DFT results

quartz-type germania, Y_Ge center, charge 0, spin 1/2, about C1 symmetry, nucleus: Ge with 4 O at 1.73 to 1.81 Å, 1.81 Å from the atom with the most spin; PBEsol on HSE06 geometries (remark: a lower, rearranged state exists; the isotropic part lacks core polarization); isotropic ⁷³Ge hyperfine coupling a: 18.4 MHz; axial ⁷³Ge hyperfine coupling b (A∥ = a + 2b): 0.30 MHz
diamond-cubic Ge in Fd-3m, Bi on Ge's site next to a vacancy of Ge, at the measured lattice, charge 0, spin 1/2, about Cs symmetry, nucleus: Ge with 4 Ge at 2.44 to 2.46 Å, 4.18 Å from the atom with the most spin, mean of 2 alike; PBEsol on HSE06 geometries (remark: probably depends on the cell's size; sensitive to the k-mesh; rough, as it's sensitive to the k-mesh; the isotropic part lacks core polarization); isotropic ⁷³Ge hyperfine coupling a: -3.21 MHz; axial ⁷³Ge hyperfine coupling b (A∥ = a + 2b): -0.92 MHz
zinc-blende SiGe in F-43m, Se_Si center, an ordered alloy, charge +1, spin 1/2, about Td symmetry, nucleus: Ge with 4 Si at 2.40 Å, 3.78 Å from the atom with the most spin, mean of 12 alike; PBEsol on HSE06 geometries (remark: the isotropic part lacks core polarization); isotropic ⁷³Ge hyperfine coupling a: -6.80 MHz; axial ⁷³Ge hyperfine coupling b (A∥ = a + 2b): -0.26 MHz